Computed values

Within N12, the (11-20) facet of RbGaSbH (space group P3m1) (4.4 Å thick) is found to have an electron affinity of 2.16 eV.